DFT results

Au3Cu2Ag in No. 12 | MS1 (remark: doubtful: it includes the strain energy of another functional's geometry) | heat of formation -0.06 eV per atom
SrCuZn2In in No. 44 | r2SCAN+SOC | heat of formation -0.24 eV per atom
Li6NBr3 in No. 164 | TPSS | heat of formation -1.15 eV per atom
IrRh2Pt in No. 119 | SevenNet-0 (machine-learned potential) | heat of formation 0.00 eV per atom
SrHf2Pt2 in No. 139 | MS1 (remark: doubtful: it includes the strain energy of another functional's geometry) | heat of formation -0.89 eV per atom
PtTiCuAl3 in Pmm2 | r2SCAN+SOC | heat of formation -0.52 eV per atom
ordered Sn0.1Si0.9 in No. 44 | HSE06 (remark: doubtful: it includes the strain energy of another functional's geometry) | heat of formation 0.05 eV per atom
LuAl in No. 221 | HSE06 | heat of formation -0.43 eV per atom
ScZrZn2 in No. 38 | r2SCAN | heat of formation -0.30 eV per atom
Cd5OS4 in No. 119 | LDA | heat of formation -0.75 eV per atom
In4N2PAs in P3m1 | PBEsol | heat of formation 0.09 eV per atom
Hf5InN4 in No. 6 | r2SCAN+D3(BJ) | heat of formation -1.45 eV per atom
HfZrSi in No. 129 | AM05 | heat of formation -0.67 eV per atom
NbZr2C in No. 63 | r2SCAN+SOC | heat of formation -0.25 eV per atom
BaTaBiO6 in No. 149 | HSE06 | heat of formation -2.18 eV per atom
VNbRh6 in P4/mmm | r2SCAN | heat of formation -0.49 eV per atom